Calculated properties

Task: estimate the the study of a defect (r2SCAN+rVV10, against HSE06's band edges) result for Mg_Al in AlBe2SbTe2 (Cc).
Answer: defect formation energy at mid-gap under the most favorable growth conditions 0.50 eV

Task: estimate the r2SCAN+rVV10 result for IrRh3Bi4Ba8O20 (P1).
Answer: bulk modulus K 89 GPa

Task: estimate the r2SCAN+rVV10 result for WAlO4F (C2/c).
Answer: density ρ 5.09 g/cc, formation energy with respect to competing phases 51 meV per atom and crystal binding energy relative to isolated atoms 6.32 eV/atom

Task: estimate the r2SCAN result for the (010) IrAlO4 surface (Cmmm).
Answer: r2SCAN molecular adsorption energy of H2 -0.12 eV

Q: What does r2SCAN+U give for the (01-15) LiNbO3-type TiNiO3 surface?
A: The surface energy γ is 1.6 J m⁻².

Task: estimate the r2SCAN result for Re2VCa2TlO12 (C2/c).
Answer: density ρ 5.91 g/cc and crystal binding energy relative to isolated atoms 5.65 eV/atom

Q: What does r2SCAN give for KNH2 (P21/m)?
A: The bulk modulus K is 19 GPa.

Q: What does HSE06 give for FeZr4Ru3Te4 (Pm)?
A: The calculated bandgap is 0.0 eV.

Task: estimate the r2SCAN+U+rVV10 result for Ni2Se3O11 (Amm2).
Answer: volume 13 A^3/atom

Q: What does r2SCAN give for Ti10Si3B17 (Imma)?
A: The formation energy is -1.0 eV/atom.

Task: estimate the r2SCAN result for BePo (P63mc).
Answer: net magnetization 0.0 μB/atom

Task: estimate the HSE06 with spin-orbit coupling result for Mg4CaSe5 (I4/m).
Answer: calculated bandgap 2.8 eV

Q: What does r2SCAN give for BiCsF6 (R-3)?
A: The net magnetization is 0.0 μB/atom.

Q: What does r2SCAN give for La2TiO5 (Pnma)?
A: The formation energy is -3.7 eV/atom.

Q: What does HSE06 give for Cs2H3N (Pnna)?
A: The net magnetization is 0.0 μB/atom.

Task: estimate the the study of doping limits (r2SCAN, against HSE06's band edges) result for GaBiTeO6 (P312).
Answer: p-type doping limit relative to the valence band maximum 0.73 eV and upper limit of the Fermi level under n-type doping, measured down from the CBM 1.08 eV